First-principles data

r2SCAN+U predicts that LiBa8Mg2MnMo4O24 (I4/mmm) has a bulk elastic modulus of 123 GPa. r²SCAN predicts that ordered Hf0.25Ti0.75N (I4/mmm, No. 139) has a bulk elastic modulus of 287 GPa. r²SCAN predicts that MgZrN2 (Fd-3m, No. 227) has a bulk elastic modulus of 190 GPa. r²SCAN gives Co3VN4 (P-43m, No. 215) a bulk elastic modulus of 165 GPa. r2SCAN+rVV10 predicts that RhPdAuIn2 (Cmmm, No. 65) has a bulk elastic modulus of 158 GPa. r²SCAN gives Zn3BeSe4 (P-43m, No. 215) a bulk elastic modulus of 68 GPa. r²SCAN gives MgCdS2 (I-42d) a bulk elastic modulus of 60 GPa. r²SCAN gives Ti5V2B6C3 (Cmmm, No. 65) a bulk elastic modulus of 261 GPa. r2SCAN+U predicts that Sr8Ti7O20(O2)2 (Aea2, No. 41) has a bulk elastic modulus of 137 GPa. r²SCAN predicts that Sr2CuVO6 (Fm-3m) has a bulk elastic modulus of 168 GPa. r²SCAN gives Ti3MoN4 (I4/mmm, No. 139) a bulk elastic modulus of 311 GPa. r²SCAN gives KMnSe2 (I-4m2) a bulk elastic modulus of 31 GPa. r²SCAN gives Be4BCl3F8 (Amm2) a bulk elastic modulus of 19 GPa. r²SCAN predicts that W5Ni2Rh3Ir6 (Pm, No. 6) has a bulk elastic modulus of 335 GPa. r²SCAN gives 1T-tantalum carbosulfide (P-3m1, No. 164) a bulk elastic modulus of 56 GPa. r2SCAN+rVV10 predicts that MoIn31Sn16SbTe15 (P1, No. 1) has a bulk elastic modulus of 39 GPa. r²SCAN gives As2S9 (R32) a bulk elastic modulus of 4 GPa. r²SCAN gives Li2Ni31O32 (R-3m, No. 166) a bulk elastic modulus of 209 GPa. r²SCAN gives Ag2Pt2Ti2O9 (P-3c1) a bulk elastic modulus of 138 GPa. r²SCAN predicts that MgPtO2(OH)2 (P21/c, No. 14) has a bulk elastic modulus of 164 GPa. r2SCAN+rVV10 gives SeO2 (P42/mbc) a bulk elastic modulus of 32 GPa. In experiments on SF6 (phase not stated), the bulk modulus is 2.62 GPa. r2SCAN+rVV10 predicts that SF6 (P-3m1) has a bulk elastic modulus of 13 GPa. r²SCAN predicts that TbNi2Si2 (I4/mmm, No. 139) has a bulk elastic modulus of 147 GPa. r²SCAN predicts that CsTl3Zn2B4O10 (P-1, No. 2) has a bulk elastic modulus of 20 GPa. r²SCAN predicts that IrAl3 (P63/mmc, No. 194) has a bulk elastic modulus of 165 GPa. r²SCAN predicts that Ti4Pt2C3 (P-3m1) has a bulk elastic modulus of 224 GPa. r²SCAN predicts that Ti2V3Tc4 (P-3m1) has a bulk elastic modulus of 235 GPa. r²SCAN predicts that ScZrCo2Si2 (Pmn21) has a bulk elastic modulus of 149 GPa. r²SCAN predicts that Rb2GaO2F (Pna21, No. 33) has a bulk elastic modulus of 35 GPa. r²SCAN gives Ca2Pt(OH)2S2 (C2/m) a bulk elastic modulus of 46 GPa. r2SCAN+rVV10 gives K5LiIn2NHS5 (P1) a bulk elastic modulus of 22 GPa. r²SCAN gives RhPt6Ge (Cmcm, No. 63) a bulk elastic modulus of 241 GPa.